Computed values

At the r2SCAN level, monoclinic Ca2O7V2 (C2/m, No. 12) shows a K0 of 79 GPa.
At the r2SCAN level, rhombohedral Cs2GePb (R3, No. 146) shows a K0 of 11 GPa.
According to r²SCAN+rVV10, SbSiSe3 (R-3) has a K0 of 29 GPa.
According to r2SCAN, trigonal Ca3Cu2Mg2Sb4 (P-3m1, No. 164) has a K0 of 51 GPa.